Simulation summary

Cl diffusion along the Σ11 [1-10] symmetric tilt boundary with a (332) boundary plane in fcc Cu
functional: DFT (PBEsol)
remark: the same calculation in r2SCAN missed its lab check
[1-10] diffusion activation energy, migration plus any defect formation: 0.92 eV
[11-3] diffusion activation energy, migration plus any defect formation: 1.53 eV
change in diffusion activation energy from bulk to boundary (direction of lowest activation energy): -0.67 eV
Q<sub>gb</sub> − Q<sub>v</sub> + E<sub>seg</sub> (minimum over directions, E<sub>seg</sub> < 0 for segregation): -1.52 eV

intergranular diffusion of O along the Σ9 (221)[1-10] symmetric tilt boundary in fcc Ir
functional: RPBE
remark: the same calculation in r2SCAN missed its lab check
[1-10] diffusion activation energy, migration plus any defect formation: 0.41 eV
[11-4] diffusion activation energy, migration plus any defect formation: 2.03 eV
change in diffusion activation energy from bulk to boundary (direction of lowest activation energy): -2.22 eV
Q<sub>gb</sub> − Q<sub>v</sub> + E<sub>seg</sub> (minimum over directions, E<sub>seg</sub> < 0 for segregation): -3.08 eV